Calculated properties

[DFT (r2SCAN)] NaCo2O4 in Pmmn: ρ_calc = 4.61 g/cc, signed distance to the hull of all other phases (positive above) = 14 meV per atom, cohesive energy (E_coh) = 4.56 eV atom⁻¹, density of states at the Fermi level = 0.27 per eV per atom
[r2SCAN+rVV10] Ba4CrSe5 in P4/nmm, No. 129: ρ_calc = 5.05 g/cc, signed distance to the hull of all other phases (positive above) = 24 meV per atom, cohesive energy (E_coh) = 4.65 eV atom⁻¹, density of states at the Fermi level = 0.02 per eV per atom
[r2SCAN+U] Mn2O3(OH) in Cc: ρ_calc = 4.75 g/cc, signed distance to the hull of all other phases (positive above) = 27 meV per atom, density of states at the Fermi level = 0.13 per eV per atom
[DFT (r2SCAN)] Ba2CaWO6 in R-3, No. 148: ρ_calc = 6.66 g/cc, signed distance to the hull of all other phases (positive above) = -69 meV per atom, cohesive energy (E_coh) = 6.19 eV atom⁻¹
[DFT (r2SCAN)] NiFe2O4 in Imma, No. 74: ρ_calc = 5.38 g/cc, signed distance to the hull of all other phases (positive above) = 33 meV per atom, cohesive energy (E_coh) = 5.17 eV atom⁻¹ [measured: NiFe2O4 (spinel, Fd-3m): density 5.38 g/cm³ (X-ray density)]
[r2SCAN+U] CsFeSiO4 in P31c, No. 159: ρ_calc = 3.87 g/cc
[DFT (r2SCAN)] Sc3Ru2Si3 in Cmcm, No. 63: ρ_calc = 5.20 g/cc, signed distance to the hull of all other phases (positive above) = 3 meV per atom, cohesive energy (E_coh) = 5.78 eV atom⁻¹, density of states at the Fermi level = 0.36 per eV per atom
[DFT (r2SCAN)] AgIn2S3I in Cm, No. 8: ρ_calc = 4.68 g/cc, signed distance to the hull of all other phases (positive above) = 33 meV per atom, cohesive energy (E_coh) = 3.15 eV atom⁻¹
[DFT (r2SCAN)] CeNbN3 in P21/m, No. 11: ρ_calc = 5.86 g/cc, cohesive energy (E_coh) = 6.40 eV atom⁻¹
[DFT (r2SCAN)] RbRu2O5F in I41md, No. 109: ρ_calc = 4.89 g/cc, signed distance to the hull of all other phases (positive above) = -10 meV per atom, cohesive energy (E_coh) = 4.62 eV atom⁻¹
[DFT (r2SCAN)] AgYTe2 in R-3m, No. 166: ρ_calc = 6.39 g/cc, signed distance to the hull of all other phases (positive above) = 65 meV per atom, cohesive energy (E_coh) = 3.91 eV atom⁻¹ [measured: AgYTe2 (trigonal, CuScS2 type, P3m1): density 6.6 g/cm³ (X-ray)]
[DFT-PBE] CuS in Pa-3, No. 205, without spin polarization: ρ_calc = 4.90 g/cc, cohesive energy (E_coh) = 3.38 eV atom⁻¹ [measured: CuS (P63/mmc): cohesive energy 670.2 kJ/mol (298 K); CuS (covellite, P63/mmc): density 4.68 g/cm³ (specific gravity)]
[DFT (r2SCAN)] CsK2CuO2 in I4/mmm, No. 139: ρ_calc = 3.79 g/cc, signed distance to the hull of all other phases (positive above) = -1 meV per atom, cohesive energy (E_coh) = 3.17 eV atom⁻¹
[DFT (r2SCAN)] Pt7Sb in Fm-3m: ρ_calc = 19.40 g/cc, signed distance to the hull of all other phases (positive above) = 29 meV per atom, cohesive energy (E_coh) = 5.39 eV atom⁻¹, density of states at the Fermi level = 1.17 per eV per atom
[DFT (r2SCAN)] In3GaS4 in R3m, No. 160: ρ_calc = 4.29 g/cc, signed distance to the hull of all other phases (positive above) = 17 meV per atom, cohesive energy (E_coh) = 3.44 eV atom⁻¹
[DFT (r2SCAN)] Li5Mn3Sb4 in P-43m: ρ_calc = 4.21 g/cc, cohesive energy (E_coh) = 2.81 eV atom⁻¹, density of states at the Fermi level = 0.195 per eV per atom